First-principles data

1. Cs<sub>4</sub>TlF<sub>5</sub> [I4, No. 79]: r2SCAN field gradient Vzz (Cs) -3.91 ×10²¹ V/m², field gradient's asymmetry (Cs) 0.72, quadrupole coupling size (Cs) 0.324 MHz, highest NQR line (Cs) 0.066 MHz, field gradient Vzz (Tl) -16.2 ×10²¹ V/m², field gradient's asymmetry (Tl) 0.00
2. germanium monosulfide [Fddd, No. 70]: r2SCAN field gradient Vzz (Ge) -8.39 ×10²¹ V/m², field gradient's asymmetry (Ge) 0.93, quadrupole coupling size (Ge) 39.8 MHz, highest NQR line (Ge) 6.14 MHz, field gradient Vzz (S) -1.10 ×10²¹ V/m², field gradient's asymmetry (S) 0.99